Calculations on Cu2PbO2 (#15) with r2SCAN shifted to the HSE06 gap yield a refractive index at long wavelengths of 2.67, an electronic permittivity of 7.12, a refractive index at 589 nm of 2.99, a birefringence at long wavelengths of 0.118, a birefringence at 589 nm of 0.194 and an onset of direct absorption at 1 per μm of 2.40 eV.